crystal, case, functional, remark, result
c-BN(110)–PdCu interface, -, r²SCAN with HSE06 band edges, this method failed its lab check, φBn 2.99 eV; φBp 2.79 eV
film of Pt(001) on WO3(001) (monoclinic tungsten trioxide structure), -, r²SCAN+rVV10, this method failed a lab check: a work of adhesion's change between two substrates, "interfacial cleavage energy 0.73 J/m2; min(W_sep, 2γ_metal) 0.73 J/m2; contact angle 135 °"
Ba2ZrO4(001)/LaYO3(100), -, r²SCAN+rVV10, -, work of separation (WoS) 0.71 J/m2; d_min (film–substrate) 2.58 Å; interface dipole potential -1.63 eV
GaAs0.3125Sb0.6875/In0.625Al0.375As heterostructure grown on InP(001), -, HSE06 + SOC, -, conduction band lineup (In0.625Al0.375As measured from GaAs0.3125Sb0.6875) -0.235 eV; valence band lineup (GaAs0.3125Sb0.6875 measured from In0.625Al0.375As) 0.732 eV; calculated band gap Eg of GaAs0.3125Sb0.6875 0.652 eV; calculated band gap Eg of In0.625Al0.375As 1.149 eV
"ZnSnAs2(100)/ZnSnP2(100), coincidence cell 2", -, r²SCAN+rVV10, -, interfacial separation energy per unit area 1.80 J/m2; closest approach of atoms across the junction 2.34 Å; interface dipole energy -0.12 eV
Pnma IrSi(010) on P21/m ZrSe3(001), -, r²SCAN+rVV10, this method failed a lab check: work of separation, work of separation (WoS) 1.22 J/m2
KNb0.25Sb0.75O3/PbSn0.5Ti0.5O3 on SrTiO3(001), -, a dielectric-dependent hybrid + SOC, this method failed a lab check: barrier for electrons, conduction band lineup (PbSn0.5Ti0.5O3 measured from KNb0.25Sb0.75O3) 0.925 eV
P6/mmm LaZn5(0001) on Fm-3m Li2S(111), -, r²SCAN+rVV10, -, d_min (film–substrate) 2.77 Å; interface dipole potential 1.71 eV
cubic GeTe(111)/HfS2(0001), -, r²SCAN+rVV10, -, work of separation (WoS) 0.26 J/m2; d_min (film–substrate) 2.92 Å; interface dipole potential -0.54 eV
CdZnTe2(001)–Gd3Si5 interface, -, r²SCAN with HSE06 band edges, this method failed a lab check: a barrier's change between two contacts on one III–V crystal; this method failed a lab check: a barrier's change between two nitrides or other such compounds on Si or Ge; 4f levels left out, φBn 0.60 eV; φBp 0.88 eV
diamond(110)–Zr2Rh interface, -, DFT-r2SCAN, -, interfacial energy per unit area (γ_int) 3.20 J/m2
germanium replacing silicon at the interface between TaSi2(10-10) and Si(001), 1.12 × 10¹⁴ atoms per square centimeter, DFT-r2SCAN, an idealized interface; this method failed its lab check, "electron Schottky barrier height 0.42 eV; Schottky barrier height to p-type material, φBp 0.36 eV"
a-Tb0.8Si0.2O1.6 on a SiGe substrate, -, dielectric-dependent PBE0, a learned potential made the glass; this method failed its lab check; 4f levels left out, calculated dielectric film band gap (Eg) 6.042 eV
Ta3Ag gate on a-HfO2, -, DFT-r2SCAN, a learned potential made the glass; this method failed a lab check: effective work function on HfO₂, effective work function of the metal on the dielectric 3.732 eV
film of Re(0001) on BaO-terminated BaSnO3(001) (cubic perovskite structure), -, r²SCAN+rVV10 with HSE06 band edges, the interface didn't stay intact, φBn -0.94 eV
Pd2As on 6H-SiC(0001), -, DFT-r2SCAN, -, interfacial energy per unit area (γ_int) 0.96 J/m2